Within r2SCAN+rVV10, ScAl2Ge (space group P4/mmm) is found to have a magnetic moment of 0.00 μB/atom.

Within r2SCAN, HfFe₃ (space group #194) is found to have a magnetic moment of 1.52 μB/atom.